DFT results

When the reaction N(surface) + H2O(g) + 1/2 H2(g) → O(surface) + NH3(g) on initially clean ZrN(100) after O-for-N substitution at 7.2 nm⁻² (lateral cell area of 0.84 nm²) is calculated with rev-vdW-DF2//r2SCAN+rVV10 (remark: not checked against measurements), the mean differential reaction energy over the range from zero to this coverage is -0.07 eV and the mean reaction energy between 4.8 nm⁻² and this coverage is 0.34 eV.